First-principles data

WInO₄ [#65] was studied in HSE06, where its calculated electronic band gap equals 0.00 eV. The neutral point defect Ta(Al) (site 1 of 2) in TaIr₅Al₄ [#123] (supercell of 40 atoms) was studied in PBEsol, where its DOS within ~0.4 eV of EF equals 0.252 states/eV per atom. Within r2SCAN, the point defect As(Ge) in Co₃Ga₂Ge [#65] (substitution level 1/4) is found to have a DOS within ~0.4 eV of EF of 0.357 states/eV per atom, a spin polarisation in the vicinity of the Fermi level of 18.29 %, a net spin magnetic moment per cell of 8.232 Bohr magnetons and a highest spin moment of any atom of 0.776 Bohr magnetons. The neutral point defect Xeᵢ in Eu₃GaO₆ [#36] (supercell of 40 atoms) was studied in PBEsol, where its net spin magnetic moment per cell equals 72 Bohr magnetons and its highest spin moment of any atom equals 6.089 Bohr magnetons. Within LDA, the neutral point defect V(Sn) (site 3 of 3) in Sr₂MgGa₃Sn₄ [#21] (supercell of 30 atoms) is found to have a DOS within ~0.4 eV of EF of 0.435 states/eV per atom. Within r2SCAN, ScTiIrNi [#216] is found to have a cell volume per atom of 15.1 Å^3/atom. The (110) surface plane of Mn₂AlSi [#123] (thickness t = 6.1 Å) was studied in r2SCAN, where its average nearest-neighbour interatomic distance equals 2.457 Å, its separation of the film's two opposite outermost atomic planes equals 4.774 Å and its smallest interatomic separation equals 2.424 Å. Ca₆S₅ [#12] was studied in PET-MAD-S 1.6+D3(BJ) (machine-learned potential), where its lowest q = 0 optical phonon frequency ν_opt (minus sign if imaginary) equals 136.5 1/cm. Within OFR2, the (11-20) surface plane of SrNiAl₂ [#166] (thickness t = 12.5 Å) (remark: doubtful: it includes the strain energy of another functional's geometry) is found to have an E_surf of 1.13 J m⁻². Within HSE06, a (010) film of HfAuN (around 10 Å in thickness, indices relative to the ordered structure's axes, outermost Au exchanged for Hg) is found to have a DOS within ~0.2 eV of EF of 0.154 states/eV per atom. Within HISS, the (11-20) surface plane of Ba₂Pt₆SiAs [#166] (thickness t = 13.4 Å) (remark: doubtful: it includes the strain energy of another functional's geometry) is found to have an E_surf of 0.89 J m⁻². Within PET-OMat-S (machine-learned potential), Mn₂Fe₄CoNiPd₄ [#25] is found to have a polycrystalline shear modulus in the Voigt-Reuss-Hill approximation of 50.30 GPa, a Hill Young's modulus EH of 131.5 GPa, a highest zone-center phonon frequency of the computed cell of 245.8 1/cm, a ΔH_mix relative to Mn₂Fe₄CoNi₅ (Pmm2) and Mn₂Fe₄CoPd₅ (Pmm2) of 14.47 meV per atom, a Poisson's ratio (Hill) of 0.307 and a longitudinal wave speed cL in a polycrystal of 4.468 km s⁻¹. Within HSE06, the point defect Au(Cu) in Mg₅CuO₆ [#12] (substitution level 1/4) (remark: doubtful: a missing or small moment may come from starting with too little spin, or none) is found to have a net spin magnetic moment per cell of 2 Bohr magnetons. Pd₄CoCu₃O₈ [#166] was studied in CHGNet 0.3.0 (machine-learned potential), where its ΘD (elastic) equals 280.2 K. Bi₈TeSe₃S₂ [#6] was studied in r²SCAN+D3(BJ), where its mean nearest-neighbour (NN) distance of selenium for a coordination number of 3 equals 2.879 Å and its mean nearest-neighbour (NN) distance of tellurium for a coordination number of 3 equals 3.045 Å. A neutral Mo vacancy in TiMo2Pt [P42/mmc] (32-atom cell, from the pure elements) was studied in r2SCAN, where its formation enthalpy equals 2.21 eV. Within HSE06, Sc2Co4MgZn [Amm2] is found to have an E_form of 0.10 eV per atom. Hf₂Ni₃Cu₄ [#12] was studied in SevenNet-l3i5 (machine-learned potential), where its bulk modulus B equals 170 GPa. Within MACE-MPA-0 (machine-learned potential), MgCdZn₂Se₂S₂ [#8] is found to have a polycrystalline shear modulus in the Voigt-Reuss-Hill approximation of 20.25 GPa, a Hill Young's modulus EH of 53.87 GPa, a highest zone-center phonon frequency of the computed cell of 333.6 1/cm, a ΔH_mix relative to MgCdZn₂S₄ (R3m) and MgCdZn₂Se₄ (R3m) of 7.562 meV per atom, a Poisson's ratio (Hill) of 0.330 and a longitudinal wave speed cL in a polycrystal of 4.362 km s⁻¹. Within HSE06, a sheet of CdSn2O2Br2 is found to have an IP of 6.44 eV. Within HSE06, the neutral point defect V(Ge) in SrRhIrGe₂ [#119] (25-atom supercell, referenced to the pure elements) (remark: doubtful: it includes the strain energy of another functional's geometry) is found to have a formation enthalpy of 3.34 eV. Within r2SCAN, TaVMnOs [#139] is found to have a DOS within ~0.4 eV of EF of 0.860 states/eV per atom and a ΔH_mix relative to Ta₂MnOs (P4/mmm) and V₂MnOs (P4/mmm) of 38.82 meV per atom. BaScSn [P4/nmm] was studied in MACE-MPA-0 (machine-learned potential), where its E_form equals -0.59 eV per atom. Within PBEsol, Ge4SnSiN8 [R3m] is found to have an average high-frequency dielectric constant of 6.802 and a directionally averaged long-wavelength refractive index of 2.608. Rb₄Li₄SeSTe₂ [#107] was studied in LDA, where its aggregate shear-wave velocity VS equals 2.007 km s⁻¹ and its ΘD (elastic) equals 222.4 K. The (100) surface plane of Cd₂HgTe₃ [#31] (thickness t = 9.2 Å) was studied in HISS, where its calculated min. direct gap equals 2.083 eV. The (100) surface of Co2Pt2Cu3 [C2/m] (10.2 Å film) was studied in r2SCAN, where its average nearest-neighbour interatomic distance equals 2.527 Å, its separation of the film's two opposite outermost atomic planes equals 9.444 Å and its smallest interatomic separation equals 2.466 Å. The neutral point defect V(N) (next to 1 Al, 2 Ga and 1 In) in InGa₃Al₂N₆ [#3] (supercell of 24 atoms) was studied in r2SCAN (remark: doubtful: the moment doesn't fit the electron count, so bands are partly filled on this k-mesh), where its net spin magnetic moment per cell equals 0.851 Bohr magnetons and its highest spin moment of any atom equals 0.133 Bohr magnetons. The (010) surface plane of Hg₂Zn₃S₄Se [#8] (thickness t = 7.9 Å) was studied in r²SCAN+D4 (remark: doubtful: it includes the strain energy of another functional's geometry), where its E_surf equals 0.45 J m⁻². Within PBEsol0+SOC, the neutral point defect S(Se) (site 1 of 4) in Pb₆SnS₃Se₄ [#1] (supercell of 28 atoms) (remark: doubtful: the k-mesh, or the interpolation on it, may be too coarse) is found to have a calculated widest DOS gap near the Fermi level EF of 0.399 eV and a calculated energy of the lowest unoccupied state relative to the highest occupied state of 0.399 eV. Within BEEF-vdW, Nb₃Au₂ [#139] is found to have a DOS within ~0.4 eV of EF of 0.674 states/eV per atom. Within r2SCAN, the (100) surface plane of ZrIrPtZn [#119] (thickness t = 6.1 Å) is found to have an E_surf of 2.22 J m⁻².